- NiAl(110) with 4.3 F per nm² on its terrace, etch step *NiF + *F → NiF2(g) (the Ni is an adatom, and takes F from the terrace), 0.92 nm² cell: rev-vdW-DF2//r2SCAN+rVV10 (remark: not checked against measurements; a higher saddle may lie on the way) ΔE‡ -0.04 eV, reverse activation energy from the adsorbed products -0.14 eV
- (111)-oriented germanium in which every top surface atom carries one H atom, etch step (*Ge)3GeF + HF(g) + HF(g) → (*Ge)2GeF2 + *GeH + HF(g) (HF breaking the Ge-Ge back bond, with a second HF as the proton's relay), 1.25 nm² surface cell: RPBE//r2SCAN+rVV10 (remark: r2SCAN+rVV10 missed its lab check on barriers) barrier height ΔE‡ above the adsorbed pre-reaction complex 2.42 eV, transition-state energy relative to the separated reactants 2.01 eV, reverse activation energy relative to the adsorbed products 1.40 eV
- otherwise H-passivated Si(001)-2×1 surface, reaction AsH2C(CH3)3(g) → AsHC(CH3)3* + H* (dissociative adsorption) at the two atoms of one dimer (bare Si and bare Si), 2.36 nm² surface cell: HSE06-D3(BJ)//r2SCAN+rVV10 with a ωB97M-V cluster correction (remark: r2SCAN+rVV10 missed its lab check on barriers) ΔE‡ (from the adsorbed state) 0.71 eV, transition-state energy relative to the separated reactants -0.64 eV, Ea,rev 2.20 eV
- clean Ru(0001), etch step ClF3(g) → Cl (on 3 Ru) + F (on 2 Ru) + 2 F (each on 3 Ru) (ClF3 breaking its Cl-F bond), 1.01 nm² surface cell: r2SCAN+rVV10 (remark: not checked against measurements; no saddle was found) activation barrier relative to the initial state 0.00 eV
- α-cristobalite SiO₂(101) with 4.9 Q3 silanols (single Si-OH) per nm², reaction O-TaCl4* + NH3 → O-TaCl3(NH2)* + HCl (co-reactant's ligand exchange; following O-H* + TaCl5 → O-TaCl4* + HCl; the grafted Ta is bonded to one O and one OH of the surface), 1.63 nm² surface cell: r2SCAN+rVV10 (remark: this method missed its lab check on barriers) ΔE‡ (from the adsorbed state) 1.54 eV, transition-state energy relative to the separated reactants 0.05 eV, reverse activation energy from the adsorbed products 0.01 eV, ΔE‡_overall, largest rise from any state to a subsequent one, desorption step included 1.98 eV
- Si(001)-2×1 with H background coverage around the reaction site and one Ge surface atom at the nearest like site not bonded to that site, reaction SiHCl3(g) → SiHCl2* + Cl* (dissociative adsorption) at the two atoms of one dimer (bare Si and bare Si), 2.36 nm² surface cell: rev-vdW-DF2//r2SCAN+rVV10 (remark: r2SCAN+rVV10 missed its lab check on barriers) ΔE‡ (from the adsorbed state) 0.19 eV, transition-state energy relative to the separated reactants -0.18 eV, Ea,rev 2.08 eV, overall reaction barrier, maximum energy rise from any state to a subsequent state 0.19 eV
- bare C54 TiSi₂(001) surface, reaction Hf(OtBu)4 → C16H35HfO4* + H* (by C-H scission; Hf(OtBu)4 = tetrakis(tert-butoxo)hafnium), 1.57 nm² supercell: r2SCAN+rVV10 (remark: this method missed its lab check on barriers; the slab has a lower form) barrier height measured from the adsorbed state 0.88 eV, transition-state energy relative to the separated reactants -2.66 eV
- amorphous Al₂O₃ surface bearing 7.2 OH groups per nm², reaction OH* + Si(nBu)(OH)3 → C4H11O3Si* + H2O (Si(nBu)(OH)3 = butyltrihydroxysilane), 1.11 nm² supercell: rev-vdW-DF2//r2SCAN+rVV10 (remark: r2SCAN+rVV10 missed its lab check on barriers; one patch of a glass that a learned potential made; the slab has a lower form) barrier height measured from the adsorbed state 0.74 eV, transition-state energy relative to the separated reactants -1.12 eV
- AlN(101̄0), outermost Al atoms each bonded to one NH₂, outermost N atoms each bonded to one H, reaction N-H* + AlMe2Cl → N-AlMeCl* + CH4 (first ligand exchange), 0.93 nm² surface cell: rev-vdW-DF2//r2SCAN+rVV10 (remark: r2SCAN+rVV10 missed its lab check on barriers) ΔE‡ (from the adsorbed state) 1.20 eV, transition-state energy relative to the separated reactants -0.38 eV, reverse activation energy from the adsorbed products 2.15 eV
- amorphous HfO₂ surface bearing 6.7 OH groups per nm², reaction C4H4N* + H2O → pyrrole + OH* at a full inhibitor layer of pyrrole (bound by pyrrole + OH* → C4H4N* + H2O; 3.3 per nm²), 1.19 nm² supercell: HSE06-D3(BJ)//r2SCAN+rVV10 (remark: r2SCAN+rVV10 missed its lab check on layers' densities and losses; a higher saddle may lie on the way; one patch of a glass that a learned potential made) barrier height measured from the adsorbed state 0.60 eV, transition-state energy relative to the separated reactants -0.39 eV
- β-Si₃N₄(0001) substrate with reactive-site densities of 6.0 NH₂/nm² and 6.0 NH/nm², reaction N-H* + InMe3 → N-InMe2* + CH4 (first ligand exchange), 1.50 nm² surface cell: r2SCAN+rVV10 (remark: this method missed its lab check on barriers) ΔE‡ (from the adsorbed state) 1.33 eV, transition-state energy relative to the separated reactants 0.25 eV, reverse activation energy from the adsorbed products 1.28 eV
- clean Mo(110), reaction C6H9* + H2 → hexyne + H* at a full inhibitor layer of 3-hexyne (bound by hexyne → C6H9* + ½ H2; 3.3 per nm²), 1.54 nm² supercell: r2SCAN+rVV10 (remark: this method missed its lab check on layers' densities and losses; a lower path may exist; the reference surface relaxed to a lower form; the saddle covers only part of the step; the saddle may be that of another motion; the top comes before the co-reactant splits) barrier height measured from the adsorbed state 0.67 eV, transition-state energy relative to the separated reactants 0.50 eV
- a-Al₂SiO₅, reaction Si-O + NH3 → Si-NH2 + H-O of one molecule with one Si-O bond, single reaction site chosen for low E_product, 1.6 Å bond, first shell of attacked Si: 4 O, of leaving O: 1 Si and 1 Al, θ(Si–O–Al) = 156°: r2SCAN on r2SCAN+rVV10 geometries (remark: barely checked against measurements; a learned potential made the glass; other bonds change too; probably about 0.2 eV too low, to judge by coupled cluster on molecules; the search is unsure in glasses with a metal; the highest of 3 saddles; includes the molecule's move from another atom, where it may react more easily; a higher saddle may lie on the way) ETS − E(lowest state of the molecule beside the bond) 2.29 eV
- clean W(110), reaction Ta(NMe2)5 → Ta(NMe2)4* + NMe2* (Ta(NMe2)5 = pentakis(dimethylamido)tantalum), 1.13 nm² supercell: r2SCAN+rVV10 (remark: this method missed its lab check on barriers; the adsorbed molecule has a nearly broken bond) barrier height measured from the adsorbed state 0.09 eV
- clean Si(001)-2x1, one subsurface P just under the site, reaction PH3(g) → PH2* + H* (dissociative adsorption) at the two atoms of one dimer (bare Si and bare Si), 2.36 nm² surface cell: RPBE//r2SCAN+rVV10 (remark: r2SCAN+rVV10 missed its lab check on barriers; the adsorbed state is at another site) ΔE‡ (from the adsorbed state) 0.70 eV
- otherwise H-terminated 4H-SiC(0001̄) with bilayer steps, reaction SiH2Cl2(g) → SiHCl2* + H* (dissociative adsorption; SiHCl2 goes to the C atom and H to the Si atom) at an atom of a step's edge and a top atom bonded to it (bare Si and bare C), 2.62 nm² surface cell: r2SCAN+rVV10 (remark: this method missed its lab check on barriers; no saddle was found; the barrier from the intact adsorbed state is unknown) activation barrier from the start of the path 0.00 eV
- bare Cu(111), reaction CHO2* + H2O → HCOOH + OH* at a full inhibitor layer of HCOOH (bound by HCOOH → CHO2* + ½ H2; 6.7 per nm²), 1.48 nm² cell: RPBE//r2SCAN+rVV10 (remark: r2SCAN+rVV10 missed its lab check on layers' densities and losses; includes a rearrangement of the surface) barrier height measured from the adsorbed state 0.14 eV
- pristine amorphous InGaZnO₄ surface, etch step CH3Cl(g) → CH3 (on 1 O) + Cl (on 2 Zn) (CH3Cl breaking its C-Cl bond), 1.16 nm² surface cell: r2SCAN+rVV10 (remark: not checked against measurements; one patch of a glass that a learned potential made) barrier height measured from the adsorbed state 0.55 eV, transition-state energy relative to the separated reactants -0.46 eV, reverse reaction barrier 1.89 eV
- bare Nb(110), etch step CH3Cl(g) → CH3 (on 3 Nb) + Cl (on 3 Nb) (CH3Cl breaking its C-Cl bond), 1.23 nm² cell: rev-vdW-DF2//r2SCAN+rVV10 (remark: not checked against measurements; a structure isn't fully relaxed) barrier height measured from the adsorbed state 0.05 eV, transition-state energy relative to the separated reactants -0.68 eV, reverse reaction barrier 3.00 eV
- p-OSG (SiCOH) with 2 CH3 per 3 Si (cell composition Si₂₇C₁₈O₄₅H₅₄), reaction Si-CH3 + HCl → Si-Cl + CH4 of one molecule with one Si-CH3 bond, bond with min. ETS among those tested: r2SCAN on r2SCAN+rVV10 geometries (remark: barely checked against measurements; the glass is a bond-switching model; probably about 0.2 eV too low, to judge by coupled cluster on molecules) ETS − E(lowest state of the molecule beside the bond) 1.85 eV
- (100) HfF₄ surface, ligand transfer F* + SiCl(CH3)3 → Cl* + SiF(CH3)3, which hands Cl to a top Hf atom (originally bonded to 6 F), 1.52 nm² surface cell: RPBE//r2SCAN+rVV10 (remark: r2SCAN+rVV10 missed its lab check on barriers) barrier height measured from the adsorbed state 0.85 eV, transition-state energy relative to the separated reactants 1.06 eV, reverse activation energy from the adsorbed products 0.89 eV, max_(i<j) (Ej − Ei) along the reaction path, including desorption 1.06 eV
- clean Rh(111), reaction C5H5* + H* → CpH (ligand's removal by adsorbed hydrogen; following CpH → C5H5* + H*), 0.99 nm² surface cell: rev-vdW-DF2//r2SCAN+rVV10 (remark: not checked against measurements; its electronic state is in doubt; r2SCAN+rVV10's magnetism here may be an artefact) forward reaction barrier, Ea,fwd 0.90 eV, reverse activation energy from the adsorbed products 0.23 eV, ΔE‡_overall, largest rise from any state to a subsequent one, desorption step included 2.89 eV
- clean mixed-dimer InP(001)-(2×4) surface, reaction Ga(C2H5)3(g) → Ga(C2H5)2* + C2H5* (dissociative adsorption; Ga(C2H5)2 goes to the P atom and C2H5 to the In atom) at the two atoms of one dimer (bare In and bare P), 2.77 nm² surface cell: r2SCAN+rVV10 (remark: this method missed its lab check on barriers; a lower path may exist) ΔE‡ (from the adsorbed state) 0.47 eV, transition-state energy relative to the separated reactants -0.67 eV, Ea,rev 0.72 eV
- clean GaAs(001)-c(4×4)β, strained by +3.0% in its plane, reaction 2 As (top layer) → As2(g) + a dimer vacancy (desorption of a group V dimer) at the two atoms of one dimer (bare As and bare As), middle dimer of the dimer group, 1.35 nm² slab cell: rev-vdW-DF2//r2SCAN+rVV10 (remark: not checked against measurements; for the first to leave a perfect terrace; no saddle was found) forward reaction barrier, Ea,fwd 4.07 eV
- hydrogenated amorphous silicon nitride (SiN:H) with 20% H (modelled as Si44N62H26), reaction Si-H + H2S → Si-SH + H2 of one molecule with one Si-H bond, at one 1.48 Å bond picked as typical, with the attacked Si bonded to 2 H and 2 N, and the leaving H to 1 Si: r2SCAN on r2SCAN+rVV10 geometries (remark: barely checked against measurements; the glass is a bond-switching model; other bonds change too; probably about 0.2 eV too low, to judge by coupled cluster on molecules; includes the molecule's move from another atom, where it may react more easily) ETS − E(lowest state of the molecule beside the bond) 1.11 eV
- bare NiO(100), etch step *Ni + *OH + HCl(g) → *Ni-Cl + H2O(g) (HCl turning OH into H2O; once the site has reacted with 1 HCl), 1.38 nm² cell: r2SCAN+rVV10 (remark: not checked against measurements; a barrierless path may exist; no Hubbard U) barrier height measured from the adsorbed state 0.69 eV, transition-state energy relative to the separated reactants 0.06 eV, reverse activation energy from the adsorbed products 0.09 eV